Q: What does WC give for TlHBr2 [No. 140]?
A: The bulk modulus B is 20 GPa.

Task: estimate the DFT (PBEsol) result for CsKNaAs [No. 164] (on the lattice of CsKNaP).
Answer: bulk modulus B 16 GPa